The (010) surface of cesium thallium lead bromide Cs8TlPb8Br23 in Cm was studied in r2SCAN+rVV10, where its surface energy equals 0.23 J/m².
The (001) surface of intermetallic Ti5NiCd2 in P4mm was studied in DFT-r2SCAN, where its surface energy equals 0.93 J/m².
The (010) surface of Mo3Sb2O12 in Pbcn was studied in DFT-r2SCAN, where its surface energy equals 0.20 J/m².
The (010) surface of ZnAl2GeN4 in Pmn21 was studied in DFT-r2SCAN, where its surface energy equals 1.98 J/m².
Within DFT-r2SCAN, the (401) surface of NiAl3 in C2/m (no spin) is found to have a surface energy of 1.24 J/m².
The (21-30) surface of intermetallic Ta4PtZn2 in P6222 was studied in DFT-r2SCAN, where its surface energy equals 2.57 J/m².
The (10-11) surface of BeP2N4 in R-3 was studied in r2SCAN+rVV10, where its surface energy equals 2.53 J/m².
Within r2SCAN+rVV10, the (0001) surface of Y2Al2Si2As in R-3m is found to have a surface energy of 1.06 J/m².
Within r2SCAN+U+rVV10, the (01-1) surface of Li2Mo2O7 in P-1 is found to have a surface energy of 0.55 J/m².
The (0001) surface of Hg2TiTeS in P-3m1 was studied in DFT-r2SCAN, where its surface energy equals 0.04 J/m².
The (100) surface of intermetallic Ta2FeRu3Al2 in P-4m2 (spin-paired calculation) was studied in DFT-r2SCAN (remark: may be polar), where its surface energy equals 2.99 J/m².
The (001) surface of iron cobalt germanide FeCo6Ge3 in P21/m was studied in DFT-r2SCAN, where its surface energy equals 1.34 J/m².
Within r2SCAN+rVV10, the (11-20) surface of ordered Sn0.25Ge0.75Te in R3m is found to have a surface energy of 0.42 J/m².
The (10-10) surface of Hf5Ge3B in P63/mcm was studied in DFT-r2SCAN, where its surface energy equals 1.73 J/m².
The (0001) surface of Cu2Te3I2 in R-3m was studied in r2SCAN+rVV10, where its surface energy equals 0.12 J/m².
Within DFT-r2SCAN, the (001) surface of intermetallic Ca2NiAu in Amm2 (spin-paired calculation) is found to have a surface energy of 0.56 J/m².
The (001) surface of brannerite-type MgV2O6 in C2/m was studied in r2SCAN+rVV10, where its surface energy equals 0.76 J/m².
The (10-12) surface of cesium bismuth telluride CsBiTe2 in P63/mmc was studied in r2SCAN+rVV10, where its surface energy equals 0.34 J/m².
The (331) surface of intermetallic Ru2NbAl in Fm-3m was studied in DFT-r2SCAN, where its surface energy equals 3.10 J/m².
Within DFT-r2SCAN, the (101) surface of Cu5Sb4Te5 in Imm2 is found to have a surface energy of 0.31 J/m².
Within DFT-r2SCAN, the (001) surface of Sr2HfSi8O20 in I422 is found to have a surface energy of 1.50 J/m².
The (110) surface of Ti3Os2SnO in Fd-3m was studied in DFT-r2SCAN, where its surface energy equals 1.74 J/m².
The (0001) surface of Ca2MgSe2F2 in R-3m was studied in DFT-r2SCAN, where its surface energy equals 0.55 J/m².
The (010) surface of ordered MgSn0.5Si0.5P2 in P1 was studied in r2SCAN+rVV10 (remark: may be polar), where its surface energy equals 1.02 J/m².